| crystal | symmetry | method | result |
|---|---|---|---|
| NaTlNpS3 | P21/m | r2SCAN+rVV10 | conduction-band density-of-states effective mass 9.9 m₀; Nc at 300 K 7.8e+20 per cm³; energy offset of the next same-spin conduction band 0.00 eV; effective hole mass 1.2 m₀; density-of-states mass md* for holes 2.5 m₀; effective DOS Nv (T = 300 K) 1e+20 per cm³ |
| LaMg2H7 | P4_12_12 | r²SCAN | conduction-band density-of-states effective mass 4.5 m₀; Nc at 300 K 2.4e+20 per cm³; energy offset of the second conduction band from the first 0.00 eV; effective hole mass 1.3 m₀; density-of-states mass md* for holes 2.3 m₀; effective DOS Nv (T = 300 K) 8.7e+19 per cm³ |